CO(ads) on Mo(321), supercell area of 1.11 nm² / r2SCAN+rVV10//rev-vdW-DF2 / adsorption energy per adsorbate averaged over the adlayer, 16.2 per square nanometre, negative if bound: -1.69 eV